Task: estimate the r2SCAN+rVV10 result for a bilayer of H-WSTe (S-W-Te from the bottom) on MoSe2 sliding from AbA BaB to AbA CbC stacking (stacking listed bottom to top, anions in uppercase, layers strained to a common in-plane lattice constant) (remark: not checked against measurements).
Answer: interlayer binding energy (in AbA BaB stacking) 21.64 meV/Å², sliding barrier (out of AbA BaB stacking) 19.66 meV per unit cell, sliding barrier per area (out of AbA BaB stacking) 2.052 meV/Å², sliding barrier (out of AbA CbC stacking) 8.54 meV per unit cell and peak interlayer shear stress (out of AbA BaB stacking) 466 MPa

Task: estimate the transition-state theory on optB88-vdW//r2SCAN+rVV10 (no better than guessing on published processes) result for the initial uptake of Hf(NO3)4 after the inhibitor aniline (100 Pa; a layer with a one-molecule gap in each cell wherever it stays) on bare W(110) versus amorphous Si3N4 with 4.3 NH2 and 4.3 NH per nm² (precursor at 10 Pa) (remark: r2SCAN+rVV10 missed its lab check on sticking probabilities; first steps on ideal surfaces, not a film's selectivity; one patch of a glass that a learned potential made; the slab has a lower form; this approach missed its lab check on selectivity; uptake on Si3N4 may be too high; uptake on W(110) may be too high).
Answer: log10 of the uptake rate on W(110) over that on Si3N4 (150 °C) 0.0, log10 of the uptake rate on W(110) over that on Si3N4 (250 °C) 0.5 and log10 of the uptake rate on W(110) over that on Si3N4 (350 °C) 1.4

Q: What does ωB97M-V//ωB97X-D3(BJ) give for the gas-phase ion-pair formation e⁻ + SiHMe(OEt)2 → SiMe(OEt)2⁺ + H⁻ + e⁻ (remark: not checked against measurements)?
A: The thermochemical threshold energy at 0 K is 8.96 eV.

Task: estimate the r2SCAN ΔSCF on r2SCAN+rVV10 geometries result for a Co atom (bonded to 3 C and N, and to Si and Ni of the surface) of intact adsorbed Co(CO)3(NO) on clean NiSi(010) surface (indexed in Pnma with b as the shortest axis) (θ = 0.89 nm⁻²) (remark: its lab check passed, but had no case like this; the thin slab distorts; the surface is metastable, as it has a lower form; partly dissociated, with a bond stretched by over 18%; its calibration, in a metal, may not carry over; a bond of the surface opens; less sure for a transition metal in a compound).
Answer: core-level Co 2p3/2 binding energy (from the Fermi level, calibrated to one measured line) 779.71 eV